First-principles data

LiCSO₃F₃ [P2₁/c] was studied in r2SCAN+rVV10, where its bulk modulus equals 18 GPa. Within DFT (r2SCAN), Sc₃P₂Te [P3̄m1] is found to have a bulk modulus of 90 GPa. Within DFT (r2SCAN), Mn₅Co₃ [Cmmm] is found to have a bulk modulus of 145 GPa. Ba₄TiAs₄ [P4̄3n] was studied in r2SCAN+rVV10, where its bulk modulus equals 42 GPa. Within DFT (r2SCAN), Zr₃NiRh₂ [Cmmm] is found to have a bulk modulus of 165 GPa. Within DFT (r2SCAN), Zr₄GaC₂ [Cmcm] is found to have a bulk modulus of 159 GPa. Within DFT (r2SCAN), Sc4Co2Au [R-3m] is found to have a bulk modulus of 83 GPa. L12 VPt₃ was studied in DFT (r2SCAN), where its bulk modulus equals 251 GPa. Pt₄CuZn₃ [I4/mmm] was studied in DFT (r2SCAN), where its bulk modulus equals 201 GPa. Within DFT (r2SCAN), MgTi₃N [Pm3̄m] is found to have a bulk modulus of 149 GPa. Within DFT (r2SCAN), MnCo₂Pt₈ [C2/m] is found to have a bulk modulus of 225 GPa. Within r2SCAN+rVV10, Cu₂SiTe₃ [Cc] is found to have a bulk modulus of 62 GPa. Within DFT (r2SCAN), La2MgZn [P4/mmm] is found to have a bulk modulus of 40 GPa. Within DFT (r2SCAN), Ni₅Ga₃Sn₂ [Cmcm] is found to have a bulk modulus of 146 GPa. Within DFT (r2SCAN), MgSnP2 [I-42d] is found to have a bulk modulus of 63 GPa. Within DFT (r2SCAN), Mg₂CrGa₃ [Cmcm] is found to have a bulk modulus of 70 GPa.